Simulation summary

crystal  symmetry  case  theory  remark  result
adsorbed N atom on the Si-terminated tetragonal MoSi2(112) surface precovered with 16.9 Si atoms/nm²  -  slab area 1.24 × 10⁻¹⁴ cm² per cell  RPBE//rev-vdW-DF2  the same calculation in rev-vdW-DF2 missed its lab check on clean surfaces; the surface itself rearranges; the layer rearranges into a lower form than its reference; the layer has a lower arrangement that the search missed  E_form using NH3 gas and H2 gas as references 0.48 eV; shift in adsorption energy vs. the clean surface (positive if weaker) 0.19 eV
gallium nitride  -  F_N, net magnetization 0 μB (q = +2), 1 μB (q = +1)  DFT-HSE06  one charge is never the lowest (negative U); one vibration describes it poorly; such barriers missed their lab check, and real ones can be far lower  classical barrier to hole trapping by the defect in charge state +1, from configuration-coordinate curves 0.73 eV
amorphous InGaZnO_x (In/Ga/Zn molar ratio 3/1/2)  -  In atom (bonded to 6 O at 2.06 to 2.53 Å), non-defective cell, melt-quench realization 6  DFT-r2SCAN  such values missed their lab check, which had only other elements; a learned potential made the glass  ¹¹⁵In quadrupolar coupling constant C_Q -110 MHz; asymmetry ηQ of the quadrupole coupling tensor 0.68
Ru(0001), with a full layer of H in fcc hollows  -  N atom (bonded to H, C and N) of intact adsorbed 1,2,4-triazole, coverage 0.99 per nm²  RPBE ΔSCF on r2SCAN+rVV10 geometries  its lab check passed, but had no case like this  Fermi-referenced N 1s XPS binding energy calibrated to a single measured peak 401.22 eV
ZnO in the P63mc structure containing 5.9×10²⁰ indium impurities per cubic centimeter on 1.39% of the zinc lattice positions  -  periodic charge-neutral doping, pristine r2SCAN lattice constants, SOC not included  DFT-r2SCAN  the same calculation in HSE06 missed its lab check  c-axis optical effective mass of the undoped host at the same electron density in the rigid-band approximation 0.385 m_0; optical effective mass normal to c of the undoped host at the same electron density in the rigid-band approximation 0.401 m_0
O3/m-HfO2(-111) (clean surface)  -  molecular adsorption, coverage 0.76 nm⁻²  r2SCAN+rVV10  -  q_ads (Bader, net) -0.75 e; vacuum level shift upon adsorption 0.23 eV; adsorbate magnetic moment, Hirshfeld spin analysis, magnitude 0.93 Bohr magnetons
otherwise H-covered Si(111)  -  band of the Si-H stretch of SiH bonded to three Si (one mode per cell) at the reacting site after the step PH3(g) → PH2* + H* (at two neighbouring top atoms (bare Si and bare Si)), 1.2 nm² cell  DFT-PBEsol  not checked against measurements; the product may have lower forms  surface-normal component of the infrared intensity per cell 7.8 km/mol
SF6 on the bare copper (111) surface  -  molecular adsorption, coverage 1.14 nm⁻²  r2SCAN+rVV10  at best metastable, as a reacted form is lower in r2SCAN+rVV10  q_ads (Bader, net) -0.06 e; adsorbate-induced work function change -0.17 eV
amorphous InGaZnO4 with 6.9 OH per nm²  -  reaction O-H* + O-Hf(NEtMe)3* → (O)2Hf(NEtMe)2* + HNEtMe (later ligand exchange; following O-H* + Hf(NEtMe)4 → O-Hf(NEtMe)3* + HNEtMe; the grafted Hf is bonded to two O of the surface), 1.16 nm² cell  rev-vdW-DF2//r2SCAN+rVV10  not checked against measurements; may be largely strain; one patch of a glass that a learned potential made; other bonds change too  reaction energy to the separated products 2.19 eV; energy required to desorb the gaseous product 2.14 eV
the gas-phase dissociative electron attachment e⁻ + C2F5CN → C2F5 + CN⁻  -  parent molecule: pentafluoropropionitrile  ωB97M-V//ωB97X-D3(BJ)  not checked against measurements  thermochemical onset at 0 K 0.80 eV
amorphous Al2O3 surface with an OH density of 7.2 nm⁻²  -  reaction O-H* + MoCl5 → O-MoCl4* + HCl at a full inhibitor layer of trichloro(propyl)silane (bound by Si(nPr)Cl3 + H* → SiC3H7Cl2* + HCl; 2.7 per nm²), less one molecule per cell,, at a gas pressure of 10 Pa, in a 1.11 nm² simulation cell  transition-state theory on optB88-vdW//r2SCAN+rVV10  not checked against measurements; one patch of a glass that a learned potential made; the slab has a lower form; with estimated vibrations  Arrhenius activation energy of the reaction from the adsorbed state at 400 °C 1.10 eV; common logarithm of the forward reaction rate coefficient (per second, from the adsorbed state) at 400 °C 5.0; common logarithm of the rate coefficient for the reverse process (per second) at 400 °C 9.4; log10 of the probability of reaction per gas-surface collision at 400 °C -2.7
gaseous In(O2CH)  -  name: (formato)indium  binary-encounter-Bethe (BEB) theory on Hartree-Fock orbitals with an ωB97M-V threshold  not checked against measurements  Maxwellian EII rate coefficient at kT_e = 2 eV 2.5e-16 m³/s; Maxwellian EII rate coefficient at kT_e = 3 eV 1.8e-15 m³/s; Maxwellian EII rate coefficient at kT_e = 5 eV 1.1e-14 m³/s; Maxwellian EII rate coefficient at kT_e = 10 eV 5.3e-14 m³/s
clean W(110) surface  -  full inhibitor layer of phenol (bound by phenol → C6H5O* + ½ H2), 1.48 nm² surface unit cell, packing density 2.7 molecules/nm²  optB88-vdW//r2SCAN+rVV10  r2SCAN+rVV10 missed its lab check on layers' densities and losses  mean energy of reaction per molecule -2.65 eV; reaction energy for re-adsorption of the most weakly bound molecule -1.59 eV
4H-SiC  P63mc  Ta on C's site, 4H polytype, quasi-cubic (k) C site, charge +1, Ta relaxed off the site  r2SCAN + T-matrix  not checked against measurements; the defect's scattering is probably a little low; a weak resonance can come from the cell's size  phonon-scattering resonance frequency f_res 3.5 THz
the gas-phase dissociation ZnEtCl → ZnCl + C2H5  -  -  r2SCAN-D4//ωB97X-D3(BJ)  not checked against measurements  bond dissociation energy (BDE) at 0 K 2.73 eV
gaseous ClF2  -  name: chlorine difluoride  binary-encounter-Bethe (BEB) theory on Hartree-Fock orbitals with an ωB97M-V threshold  not checked against measurements  Maxwellian EII rate coefficient at kT_e = 2 eV 1.7e-17 m³/s; Maxwellian EII rate coefficient at kT_e = 3 eV 2.4e-16 m³/s; Maxwellian EII rate coefficient at kT_e = 5 eV 2.6e-15 m³/s; Maxwellian EII rate coefficient at kT_e = 10 eV 2e-14 m³/s